Computed values

[perturbation theory (r2SCAN)] Sr4BiAsO (space group I4mm): electronic permittivity, as AMSET was given it = 7.3